FeB-type TiSi (space group Pnma), (001) surface, 9.9 Å film by SevenNet-0 (machine-learned potential) => surface energy per unit area 1.97 J m⁻²
InBi (space group P4/nmm), (100) surface, 12.4 Å film by DFT-PBE => surface energy per unit area 0.40 J m⁻²
(101̄0) CsNiCl3-type CdCsBr₃ surface, film 13.2 angstroms in thickness by SevenNet-l3i5+D3(BJ) (machine-learned potential) => surface energy per unit area 0.14 J m⁻²
(112̄0) ZnCdAsI surface (space group R3m, no. 160), film 8.9 angstroms in thickness by DFT-PBE (remark: doubtful: it includes the strain energy of another functional's geometry) => surface energy per unit area 0.12 J m⁻²
(100) HfCo₂Si₂ surface (space group I4/mmm, no. 139), film 3.7 angstroms in thickness by MACE-MPA-0 (machine-learned potential) => surface energy per unit area 2.35 J m⁻²
In2S3 (space group R-3c), (0001) surface, 11.7 Å film by DFT-PBE (remark: doubtful: it includes the strain energy of another functional's geometry) => surface energy per unit area 0.11 J m⁻²
D023 HfAl3 (space group I4/mmm), (100) surface, 7.9 Å film by DFT-r2SCAN (remark: doubtful: it includes the strain energy of another functional's geometry) => surface energy per unit area 1.82 J m⁻²
(101̄0) C14 Mg₂Sr surface (space group P6₃/mmc, no. 194), film 16.7 angstroms in thickness by DFT-PBE (remark: doubtful: it includes the strain energy of another functional's geometry) => surface energy per unit area 0.51 J m⁻²
(101̄0) α-GaAgO₂ surface (space group R3̄m, no. 166), film 5.2 angstroms in thickness by DFT (LDA) (remark: doubtful: it includes the strain energy of another functional's geometry) => surface energy per unit area 1.57 J m⁻²
(010) SnS surface (space group Pnma, no. 62), film 6.0 angstroms in thickness by DFT-PBEsol => surface energy per unit area 0.48 J m⁻²
(100) InScY₂N₄ surface (space group I4/mmm, no. 139), film 11.9 angstroms in thickness by PET-OMat-S (machine-learned potential) => surface energy per unit area 0.84 J m⁻²
(110) tetragonal SiS₂ surface (space group I4̄2d, no. 122), film 14.0 angstroms in thickness by DFT-PBEsol (remark: doubtful: it includes the strain energy of another functional's geometry) => surface energy per unit area 0.76 J m⁻²